Calculated properties

RuIrCo [P3m1, no. 156], under 4 GPa pressure by optB88-vdW => density of states within about 0.2 eV of the Fermi level 1.087 states/eV per atom, spin polarisation near the Fermi level 2.71 %, largest spin moment on one atom 1.373 μB
Ni<sub>2</sub>In [Cmcm, no. 63] by MS2 => density of states within about 0.2 eV of the Fermi level 0.746 states/eV per atom
ZrSnSe4, sheet, -0.5% biaxial strain in its plane by GGA-PBEsol => density of states within about 0.2 eV of the Fermi level 0.204 states/eV per atom, energy relative to the unstrained cell 0.531 meV/atom, mean in-plane stress, positive in tension -0.379 N/m
Bi<sub>2</sub>O<sub>2</sub>Te (bismuth oxytelluride) [I4/mmm, no. 139], +1.6% (100) biaxial strain by DFT-LDA => density of states within about 0.2 eV of the Fermi level 0.070 states/eV per atom
Pd5Zn3 [Cmmm], -1.5% biaxial strain in the (010) plane by GGA-PBEsol => density of states within about 0.2 eV of the Fermi level 0.353 states/eV per atom, energy relative to the unstrained cell 4.740 meV/atom, mean in-plane stress, positive in tension -3.722 GPa
CoFe2Si [Fm-3m] by OFR2 => density of states within about 0.2 eV of the Fermi level 1.151 states/eV per atom, mean Fermi velocity 2.362 10⁵ m/s, spin polarisation near the Fermi level -47.66 %, largest spin moment on one atom 1.807 μB
Pd<sub>7</sub>Ge [Fm-3m, no. 225] by rSCAN => density of states within about 0.2 eV of the Fermi level 1.237 states/eV per atom
TiMnS8 [P422] by mTASK => density of states within about 0.2 eV of the Fermi level 0.225 states/eV per atom
Ga<sub>2</sub>Mg<sub>5</sub>Bi [I4/mmm, no. 139], +1.6% (001) biaxial strain by v2-sregTM => density of states within about 0.2 eV of the Fermi level 0.406 states/eV per atom
Mn<sub>6</sub>ZnGe [P-6m2, no. 187] by r²SCAN => density of states within about 0.2 eV of the Fermi level 0.880 states/eV per atom, spin polarisation near the Fermi level -57.65 %, shear modulus (Hill average) 54.11 GPa, Young's modulus (Hill average) 127.8 GPa, elastic constant C11 128.2 GPa, elastic constant C12 32.37 GPa
L10 TiRh, +2% biaxial strain in (001), no Poisson relaxation by r²SCAN => density of states within about 0.2 eV of the Fermi level 1.244 states/eV per atom, mean Fermi velocity 3.484 10⁵ m/s, energy relative to the unstrained cell 14.10 meV/atom, mean in-plane stress, positive in tension 7.845 GPa
MAX-phase Zr<sub>2</sub>InN, uniaxial strain ∥ [0001]: +1% by rVV10 => density of states within about 0.2 eV of the Fermi level 0.424 states/eV per atom, energy relative to the unstrained cell 0.837 meV/atom, uniaxial stress, positive in tension 1.658 GPa
Mg<sub>2</sub>ScIn<sub>3</sub> [Cmmm, no. 65] by r²SCAN => density of states within about 0.2 eV of the Fermi level 0.421 states/eV per atom
VAu [P4/mmm, no. 123], [001] axis strained by +3%, remaining dimensions unchanged by PBEsol+SOC => density of states within about 0.2 eV of the Fermi level 1.266 states/eV per atom, mean Fermi velocity 3.293 10⁵ m/s
InMn<sub>2</sub>Rh<sub>3</sub> [P4/mmm, no. 123], uniaxial strain ∥ [001]: +0.8% by LDA (VWN) => density of states within about 0.2 eV of the Fermi level 0.632 states/eV per atom, spin polarisation near the Fermi level 75.47 %, largest spin moment on one atom 3.356 μB
Ba<sub>2</sub>TcO<sub>4</sub> [I4/mmm, no. 139] by GGA-PBEsol => density of states within about 0.2 eV of the Fermi level 0.360 states/eV per atom
TiV<sub>4</sub>Mo [Cmmm, no. 65] by WC => density of states within about 0.2 eV of the Fermi level 1.301 states/eV per atom
Zr<sub>6</sub>CrSb<sub>2</sub> [P-62m, no. 189], uniaxial strain ∥ [1-100]: -0.5% by HISS => density of states within about 0.2 eV of the Fermi level 0.392 states/eV per atom, energy relative to the unstrained cell 0.235 meV/atom, uniaxial stress, positive in tension -0.744 GPa
Sc<sub>3</sub>Ni [Cmcm, no. 63], -4.5% (001) biaxial strain by BLYP => density of states within about 0.2 eV of the Fermi level 1.301 states/eV per atom
AuCu [Pm-3m, no. 221], +2.4% biaxial strain in (001), no Poisson relaxation by HSE => density of states within about 0.2 eV of the Fermi level 0.237 states/eV per atom, mean Fermi velocity 15.12 10⁵ m/s
IrNi<sub>8</sub> [I4/mmm, no. 139] by r²SCAN => density of states within about 0.2 eV of the Fermi level 1.106 states/eV per atom, spin polarisation near the Fermi level -70.01 %, shear modulus (Hill average) 110.0 GPa, Young's modulus (Hill average) 284.6 GPa, elastic constant C11 408.9 GPa, elastic constant C12 101.9 GPa
MnFe<sub>2</sub>Pt<sub>2</sub>Pd<sub>5</sub> [P4mm, no. 99] by optB88-vdW => density of states within about 0.2 eV of the Fermi level 1.040 states/eV per atom, spin polarisation near the Fermi level -28.03 %, largest spin moment on one atom 3.699 μB
Ni<sub>3</sub>PdInBi [P-6m2, no. 187] by HISS+SOC => density of states within about 0.2 eV of the Fermi level 0.419 states/eV per atom
ZrTi<sub>2</sub>MoZn<sub>2</sub> [Cmmm, no. 65], uniaxial strain ∥ [001]: -1.5% by HSE12s => density of states within about 0.2 eV of the Fermi level 0.693 states/eV per atom, energy relative to the unstrained cell 1.348 meV/atom, uniaxial stress, positive in tension -1.946 GPa
Hf<sub>6</sub>AlGaP [P-6, no. 174] by r²SCAN+D3(BJ) => density of states within about 0.2 eV of the Fermi level 0.533 states/eV per atom
TiPt2CoGe2 [P-6m2], at 9 GPa by r²SCAN => density of states within about 0.2 eV of the Fermi level 0.623 states/eV per atom, spin polarisation near the Fermi level -16.03 %, largest spin moment on one atom 1.510 μB
CoNiV2As4 [P-3m1] by GGA-PBEsol => density of states within about 0.2 eV of the Fermi level 0.608 states/eV per atom
Ga<sub>5</sub>N<sub>2</sub>P<sub>2</sub>Sb [R3m, no. 160] by GGA-PBEsol (remark: doubtful) => density of states within about 0.2 eV of the Fermi level 0.209 states/eV per atom
Nb<sub>3</sub>ZrBi<sub>2</sub>P<sub>2</sub> [P3m1, no. 156] by AM05 => density of states within about 0.2 eV of the Fermi level 0.572 states/eV per atom
Fe<sub>3</sub>Pt<sub>5</sub>CoNi [Pm, no. 6] by WC => density of states within about 0.2 eV of the Fermi level 0.851 states/eV per atom, spin polarisation near the Fermi level -53.45 %, largest spin moment on one atom 2.984 μB
LuNiGa<sub>2</sub> [Cmcm, no. 63] by DFT-LDA (remark: doubtful: the average over energy may be far from the value at the Fermi level itself, and can even change the other way) => density of states within about 0.2 eV of the Fermi level 0.375 states/eV per atom
Zn2In2GaGe [P1], +1.6% biaxial strain in the (001) plane, other dimensions held by HISS+SOC => density of states within about 0.2 eV of the Fermi level 0.296 states/eV per atom